{"formula": "hydrogen-terminated silicon (111) with one hydrogen atom on each outermost silicon atom", "case": "Hf atom (in Cl3Hf; bonded to 3 Cl, and to Si of the surface) of the adsorbed product of the step Si-H* + HfCl4 → Si-HfCl3* + HCl, adsorbate coverage of 0.87 per nm²", "xc": "r²SCAN+rVV10", "remark": "the product may have lower forms", "Hf–Cl bond length [Å]": 2.30, "r(Hf_ads–Si_surf) [Å]": 2.69, "vertical offset Δz from the highest non-H atom of the pre-adsorption surface [Å]": 2.8}
{"formula": "amorphous SiO₂ with 4.1 OH groups/nm²", "case": "Hf atom (in ClHf; bonded to Cl, and to 3 O of the surface) of the adsorbed product of the step O-H* + (O)2HfCl2* → (O)3HfCl* + HCl (earlier: HfCl4 binds at O-H and loses Cl as HCl, then the grafted group loses Cl as HCl to another O-H), adsorbate coverage of 0.69 per nm²", "xc": "r²SCAN+rVV10", "remark": "one small patch, and a learned potential made the glass; the surface is metastable, as it has a lower form; the product may have lower forms", "Hf–Cl bond length [Å]": 2.33, "closest Hf–O contact distance to the surface [Å]": 1.89, "d_max(Hf–O_surf) [Å]": 1.98, "vertical offset Δz from the highest non-H atom of the pre-adsorption surface [Å]": 0.3}